Calculated properties

According to DFT-LDA, Y2TaSbO8 (#3) (remark: doubtful: it includes the strain energy of another functional's geometry) has a mixing enthalpy with respect to P2/c YTaO4 and P2/c YSbO4 of -1.161 meV per atom.